{"formula": "TiI4 adsorbed on amorphous SiO2 with 4.1 OH per nm²", "case": "coverage 0.69 per nm², intact", "xc": "r2SCAN+rVV10", "remark": "one small patch, and a learned potential made the glass; the surface is metastable, as it has a lower form", "minimum Ti-O distance between adsorbate Ti and surface O [Å]": 2.21, "shortest O-H···I hydrogen bond length, from surface H to acceptor I [Å]": 2.67, "largest change in I-Ti bond length on adsorption [Å]": 0.176}